Calculated properties

The reaction O-H* + MoCl5 → O-MoCl4* + HCl on OH/NH-covered β-Si3N4(0001), with 6.0 OH nm⁻² and 6.0 NH nm⁻² (in-plane cell area 1.50 nm²) was studied in r2SCAN+rVV10 (remark: this method missed its lab check on barriers; a higher saddle may lie on the way; the slab has a lower form), where its transition-state energy referenced to the reactants at infinite separation equals 0.04 eV. Substitutional fluorine on the titanium site (F_Ti) in TiSi2 in Cmcm was studied in r2SCAN meta-GGA (remark: a host atom left its site as it relaxed), where its relaxation volume in a 216-site supercell equals 2.2 Å^3, its minimum interatomic distance between the defect atom and Si equals 1.72 Å, its distance of the F defect atom from the centre of its site equals 0.20 Å and its Bader charge of the F defect atom equals -0.97 e. A defect pair of a zinc antisite on the gallium site and a zinc antisite on the gallium site (Zn_Ga–Zn_Ga) in InGaZnO4 in P2/m (Ga and Zn ordered in rows, charge -1, spin 1/2, about Cs symmetry, nucleus: Zn with 4 O at 1.96 to 2.04 Å, part of the defect, 2.04 Å from the atom with the most spin, mean of 2 alike) was studied in DD-PBE0 on HSE06 geometries, where its CQ(⁶⁷Zn) equals 13.6 MHz and its N↑ − N↓ in the atom's Voronoi cell equals -0.003 electrons. Substitutional gold on the hafnium site (Au_Hf) in ordered Hf0.5Zr0.5O2 in Cmmm was studied in HSE06 hybrid DFT (remark: spin-orbit coupling matters here, and is left out; less sure for a partly filled d or f shell; the host's gap may be too narrow), where its transition level (+/-) above Ev equals 1.72 eV, its transition level (+/-) below Ec equals 3.60 eV, its double acceptor level (-/2-) above Ev equals 2.77 eV, its double acceptor level (-/2-) below Ec equals 2.55 eV, its triple acceptor level (2-/3-) above Ev equals 3.44 eV and its triple acceptor level (2-/3-) below Ec equals 1.88 eV.